Computed values

orthorhombic RuAl6 in Cmcm, no. 63, substitutional Mg on the Ru site, 1 out of 4 by r2SCAN+rVV10 => density of states within about 0.4 eV of the Fermi energy 0.355 states/eV per atom